Computed values

When a Ni atom (in a molecule with no bond to the surface; bonded to 4 O) of intact adsorbed Ni(acac)2 on α-cristobalite SiO2(101) surface with 4.9 single silanol groups per nm² (areal coverage of 0.61 per square nanometer) is calculated with HSE06 ΔSCF on r²SCAN+rVV10 geometries (remark: its lab check passed, but had no case like this; its calibration, in a metal, may not carry over; functionals disagree widely; less sure for a transition metal in a compound), the core-level Ni 2p3/2 binding energy (from the vacuum level of the adsorbate-free surface, calibrated to one measured line) is 861.88 eV.
We ran r²SCAN on HSE06 geometries on the tungsten–vacancy complex (W_Hf–V_O) in monoclinic hafnium dioxide (No. 14) (charge +2, spin 1, on the O site with 3 Hf at a mean 2.08 Å, about C1 symmetry, nucleus: O with 1 W at 2.00 Å and 2 Hf at 2.12 to 2.14 Å, 2.0 Å from the atom with the most spin) and found that its net spin on the atom (in its Voronoi cell) is 0.104 electrons.